With PBEsol ΔSCF on r2SCAN+rVV10 geometries, we obtain for a C atom (in a molecule with no bond to the surface; bonded to 3 H and C; one of 4 alike) of intact adsorbed Zr(NEtMe)4 on a-SiO2 (4.1 Si-CH3/nm²) (surface coverage 0.69 nm⁻²) (remark: its lab check passed, but had no case like this; one small patch, and a learned potential made the glass) a C 1s binding energy (referenced to the vacuum level of the adsorbate-free surface, calibrated to one measured line) of 289.23 eV. With rev-vdW-DF2, we obtain for the reaction Ir(hfac)(CO)2* + H* → Ir(CO)2* + Hhfac* on Ir(111) (Hhfac: hexafluoroacetylacetone (enol), hfac: hexafluoroacetylacetonate) (remark: the saddle is only one stage's, and another may be higher; DFT didn't follow the whole path) a d(Ir–O) at the transition state for the bond being cleaved of 2.23 Å, a TS O···H distance (bond formation) of 1.45 Å, a magnitude of the imaginary vibrational wavenumber at the saddle point, slab kept rigid of 858 1/cm, a net Bader charge of the adsorbate at the transition state of -0.58 e and a ZPE correction to E_a,fwd of -0.06 eV.